crystal  symmetry  theory  real part of the dielectric function at 633 nm  imaginary part of the dielectric function at 633 nm
Cr1 Rh4  I4/mmm  r2SCAN  -28  34